Simulation summary

formula	case	theory	remark	result
α-cristobalite SiO2 (101) slab, NH2 coverage 4.9 nm⁻²	etch step (*O)3SiF + HF(g) + NH3(g) → (*O)2SiF2 + *OH + NH3(g) (HF breaking the Si-O back bond, with NH3 as the proton's relay), in-plane cell area of 1.63 nm²	rev-vdW-DF2//r2SCAN+rVV10	r2SCAN+rVV10 missed its lab check on barriers; the surface is metastable, as it has a lower form	E(TS) − E(adsorbed reactants) 0.90 eV; relative TS energy (separated reactants = 0) -0.30 eV; E_a,rev (from an intermediate) 0.24 eV
one N2 molecule on free-standing graphene with a six-atom hole (one ring)	in its physisorption well	r2SCAN+rVV10	the molecule can also react with the sheet	centre-of-mass height above the mid-plane of the sheet 2.39 angstrom; lateral center-of-mass offset from the defect center 0.07 angstrom; acute angle of the molecular axis to the layer normal 89 deg; net charge of the molecule from Bader analysis -0.01 e; shortest interatomic distance between the molecule's nitrogen and the sheet's carbon 3.37 angstrom; r_NN of the molecule 1.099 angstrom
interstitial H near the interface of SiO2 on relaxed Si0.75Ge0.25(001)	8.6 Å into Si0.75Ge0.25 from interface 1, Si coordination 2 (charge +1) and 1 (charge -1)	HSE06	one site in one model; its depth differs with its charge; this method missed its lab check; includes rebonding	mass-weighted distortion ΔQ (+1/-1) 5.5 amu^½ Å
W(110)-(2×1) with 0.5 ML of O in threefold hollow sites	C atom (in C2H5Zn; bonded to 3 H and C) of the adsorbed product of the step ZnEt2 → ZnEt* + Et*, adsorbate coverage of 0.88 per nm²	r2SCAN on r2SCAN+rVV10 geometries	the product may have lower forms	Bader atomic charge q(C) in the electronic ground state 0.01 e; Bader charge on core-ionised C, counting the hole's positive charge -1.09 e; gain in QTAIM electron population of the adsorbate due to the core hole (exaggerates the charge transfer) 0.48